First-principles data

Task: estimate the PBE0-D3(BJ)/SMD//B3LYP-D4 result for the H2O2-induced oxidation in water of the Ga–N linkage in a Ga(OH)2(H2O)–NH2 cluster representing GaN (3 extra explicit H2O, [etchant] = 1 M, multistep oxidation pathway) (remark: this method missed its lab check; the change with temperature is unreliable; the metal has fewer neighbors than in many solids, so may react far more easily than its film; the metal may hold too few waters; ωB97M-V's barriers on metals are below measured ones).
Answer: log10 of the Eyring rate per bond in s⁻¹ (80 °C, 1 mol/L of etchant) -10.7